Compound	Space group	System	Method	Remark	Result
reaction [MoO2(H2PO4)(OH)(H2O)2](aq) ⇌ [MoO2(HPO4)(OH)(H2O)2]⁻(aq) + H⁺(aq)	-	ligand, in any protonation state: phosphate	ωB97M-V/SMD//B3LYP-D4 with no outer waters and a literature proton hydration energy	this method missed its lab check; the method's mean absolute error on like measurements is 4.1 log units	pKa at 25 °C -1.8; standard Gibbs energy of reaction at 25 °C -10.5 kJ/mol
Pd_2 cluster supported on a WSe2 monolayer	-	lowest-energy isomer identified, without surface reaction	DFT (PBEsol)	the same calculation in r2SCAN+rVV10 missed its lab check	binding energy per atom against isolated adatoms (positive if bound) 0.06 eV; energy to detach one atom as an isolated adatom 0.11 eV; energy per atom relative to the bulk metal 2.00 eV; binding energy per atom against free atoms (positive if bound) 2.45 eV
cubic SrTiO3	Pm-3m	interstitial P, with the pure elements as reservoirs	HSE06 hybrid DFT	a lower state may be missing; an unsure finite-size correction; not checked against measurements	formation energy with Fermi level in mid gap -1.27 eV; most stable charge with Fermi level in mid gap 5 e; formation energy with Fermi level at valence band top (charge +5) -9.60 eV
wurtzite BeO	P63mc	Sb on Be's site, charge +1, no free-carrier scattering, 1e20 defects/cm³, averaged over directions	PBEsol (partly with r²SCAN force constants) + T-matrix and Boltzmann transport	the same calculation in r2SCAN missed its lab check on dopants that give free carriers; the defect's scattering is probably a little low	reduction of the lattice thermal conductivity at 300 K 69 %; added thermal resistivity at 300 K 6.0 m K/kW
otherwise H-covered 4H-SiC(0001) with bilayer steps	-	reaction H(g) + Cl* → HCl(g) (abstraction by a radical) at a surface C atom at a step's edge, a neighbouring C bears H, 2.62 nm² cell	r²SCAN+rVV10	-	zero-point correction to the activation barrier (from the adsorbed state) -0.01 eV; zero-point correction to the transition-state energy (relative to the separated reactants) 0.02 eV; zero-point correction to the adsorption energy before reaction 0.02 eV; zero-point correction to the reaction energy (from the separated reactants to the separated products) 0.13 eV
a-SiO2 slab with 4.1 surface OH per nm²	-	reaction O-[C3H9Si]* + MoO2Br2 → O-MoO2Br* + [C3H9Si]Br at a full inhibitor layer of (dimethylamino)trimethylsilane (bound by SiMe3(NMe2) + H* → SiC3H9* + C2H7N; 2.8 per nm²), less one molecule per cell,, cell footprint 1.45 nm²	rev-vdW-DF2//r²SCAN+rVV10	not checked against measurements; one patch of a glass that a learned potential made; the slab has a lower form	transition-state energy (relative to the separated reactants) 1.28 eV; activation barrier (from the adsorbed state) 1.76 eV; reaction energy (from the separated reactants to the adsorbed products) -0.02 eV; reaction energy (from the separated reactants to the separated products) 0.47 eV
Cl on O's site in amorphous In-Zn oxide (In:Zn = 5:1)	-	at an O site originally bonded to Zn at 1.90 Å, In at 2.09 Å, In at 2.22 Å	DD-PBE0	a learned potential made the glass; not checked against measurements; one site in one model	reaction energy of filling the O vacancy (negative if favourable) (from ½Cl2, charge 0 when empty and +1 when filled, Fermi level at the conduction band minimum) -3.48 eV; reaction energy of filling the O vacancy (negative if favourable) (from ½Cl2, charge +2 when empty and +1 when filled, Fermi level at the conduction band minimum) -1.04 eV
dissociative electron ionisation of an isolated AlF(OH)2 molecule into Al(OH)2⁺, atomic fluorine and 2 outgoing electrons	-	-	r²SCAN-D4//ωB97X-D3(BJ)	not checked against measurements; a structure keeps a stray imaginary mode	thermochemical threshold energy at 0 K 14.00 eV
gas-phase reaction Al(hfac)Cl2 → AlCl2 + hfac	-	hfac: hexafluoroacetylacetonate	a collision-limit estimate on r²SCAN-D4//PBE0-D3(BJ) with Lindemann falloff	not checked against measurements	log10 of an upper bound on the rate constant in s⁻¹ (300 °C, in 100 Pa of N2) -29.9
C	Fd-3m	Mn on C's site, charge +1, 2 unpaired electrons, no free-carrier scattering, 1e20 defects/cm³	HSE06 (partly with r²SCAN force constants) + T-matrix and Boltzmann transport	the same calculation in r2SCAN missed its lab check on dopants that give free carriers; leaves out scattering by the defect's spin or reorientation; from a small supercell, whose images affect the defect strongly	mean phonon-defect scattering rate from the force-constant change alone (4 THz) 0.48 ns⁻¹; mean phonon-defect scattering rate from the force-constant change alone (6 THz) 2.9 ns⁻¹; mean phonon-defect scattering rate from the force-constant change alone (8 THz) 14 ns⁻¹; mean phonon-defect scattering rate from the force-constant change alone (12 THz) 340 ns⁻¹; mean phonon-defect scattering rate from the force-constant change alone (16 THz) 140 ns⁻¹; mean phonon-defect scattering rate from the force-constant change alone (24 THz) 110 ns⁻¹
gas-phase protolysis Ir(acac)(CO)2 + HN(CH3)2 → Ir(N(CH3)2)(CO)2 + Hacac	-	Hacac: acetylacetone (enol), acac: acetylacetonate	PW6B95-D3(BJ)//ωB97X-D3(BJ)	the same calculation in ωB97M-V missed its lab check on activation energies; the saddle lies below the separated products; a lower saddle may exist	activation enthalpy at 298 K (from separated reactants, singlet path) 95.1 kJ/mol
amorphous InGaZnO4 quenched at 3 K/ps	-	O atom (bonded to 1 In, 1 Ga and 2 Zn; 3.71 Å from the defect) at interstitial H (charge +1; as a hydroxyl; nearest metals Ga at 2.3 Å, Ga at 2.6 Å, In at 2.8 Å, In at 3.1 Å and In at 3.1 Å)	LAK on r²SCAN geometries	such values missed their lab check; a learned potential made the glass	quadrupole coupling C_Q of ¹⁷O 4.66 MHz
polar orthorhombic Hf0.5Zr0.5O2 (space group 29) with cation-site Y at 12.5% and compensating O vacancies on 3.12% of the O sublattice	-	(001) film, -2% biaxial strain, one Hf14Zr14Y4O62 SQS	r²SCAN+rVV10	-	mean Born effective charge of Y 3.96 e; mean Born effective charge of Hf 5.16 e; mean Born effective charge of Zr 5.28 e; mean Born effective charge of O -2.61 e
the aqueous cleavage of the Si-O bond of SiH2(OSiH3)-OSiH3 (a cluster model of hydrogen silsesquioxane) by HF2⁻	-	3 further explicit waters, etchant at 1 mol/L, associative path	DLPNO-CCSD(T)/CBS//B3LYP-D4 plus ωB97M-V/SMD solvation	this method missed its lab check; the change with temperature is unreliable	log10 of the Eyring rate per bond in s⁻¹ (80 °C, 1 mol/L of etchant) 4.1
Na + Pb system (two neutral atoms in free space)	-	lowest electronic state found, head-on collision, vs. center-of-mass energy	scalar-relativistic MP2	not checked against measurements; lacks spin-orbit coupling, which matters here	distance of closest approach (at 1 eV) 2.088 Å; distance of closest approach (at 3 eV) 1.903 Å; distance of closest approach (at 10 eV) 1.612 Å; distance of closest approach (at 30 eV) 1.328 Å; distance of closest approach (at 100 eV) 1.043 Å
Al(N(CH3)2)2Cl adsorbed on Al-terminated θ-CuAl2(001)	-	-	RPBE//rev-vdW-DF2	the same calculation in rev-vdW-DF2 missed its lab check on binding energies	harmonic free energy of adsorption at 10 Pa (200 °C) 0.28 eV; harmonic free energy of adsorption at 10 Pa (300 °C) 0.60 eV; harmonic free energy of adsorption at 10 Pa (400 °C) 0.91 eV